DFT results

[DFT-HSE06] SrLaPt₂P₂ (P-3m1) (remark: doubtful: it includes the strain energy of another functional's geometry): formation energy = -1.42 eV per atom
[RPA@r2SCAN] Sc₂ZrIn (P4/mmm): formation energy = -0.27 eV per atom
[BEEF-vdW] Y2Au2ZnHg2 (P-1), P-1 order with 75% unlike pairs (remark: doubtful: it includes the strain energy of another functional's geometry): formation energy = -0.39 eV per atom
[GAM] Rh₈Cu (I4/mmm) (remark: doubtful: it includes the strain energy of another functional's geometry): formation energy = 0.06 eV per atom
[rev-vdW-DF2] Hf3Se4Te2 (C2/m): formation energy = -1.16 eV per atom
[LAK] Ag₂CdSnSTe₃ (Cm), Cm configuration, 50% heteroatomic pairs (remark: doubtful: it includes the strain energy of another functional's geometry): formation energy = -0.35 eV per atom
[rVV10] Ni2In-type Cu₂In (remark: doubtful: it includes the strain energy of another functional's geometry): formation energy = 0.12 eV per atom [observed: formation enthalpy = -24 kJ/mol (η)]
[SCAN] BaGe₂Te₃ (P-3m1) (remark: doubtful: it includes the strain energy of another functional's geometry): formation energy = -0.57 eV per atom
[DFT-HSE06] Ti2Pt3 (Cmcm): formation energy = -1.09 eV per atom
[DFT-r2SCAN] CeZnIn (P6₃/mmc) (remark: doubtful: it includes the strain energy of another functional's geometry): formation energy = -0.43 eV per atom
[vdW-DF3-opt2] orthorhombic antimony selenide (Pnma): formation energy = -0.25 eV per atom [observed: formation enthalpy = -128.7 kJ/mol (298.15 K, weighted average of two determinations, calorimetry)]
[DFT-PBEsol] LaAlB₂O₆ (R-3): formation energy = -3.00 eV per atom
[DFT-r2SCAN] In4PAsSb2 (Aem2): formation energy = -0.29 eV per atom
[DFT-r2SCAN] TiIr₃SiGe (P-6m2): formation energy = -0.14 eV per atom
[DFT-HSE06] LaAlSe₂ (Cm) (remark: doubtful: it includes the strain energy of another functional's geometry): formation energy = -1.56 eV per atom
[DFT-PBEsol] MgSnZn2O4 (P2/m): formation energy = -1.44 eV per atom